Formula	System	Functional	B-Br bond length (bond that breaks during the reaction) [Å]	MBO(B–Br) for the bond broken during the reaction	H-N bond length (bond that breaks during the reaction) [Å]	MBO(H–N) for the bond broken during the reaction	Boron–nitrogen distance for the bond that the reaction forms [Å]	B-N Mayer bond order (bond formed by the reaction)
initial complex formed between BBr3 and (CH3)3CNH2 in the gas phase before protolytic cleavage to BBr2NHC(CH3)3 and HBr	singlet	ωB97X-D3(BJ)	2.01	1.15	1.02	0.91	1.62	0.87